At the r²SCAN level, orthorhombic CS2 (#64) shows a r2SCAN band gap without spin-orbit coupling of 3.19 eV.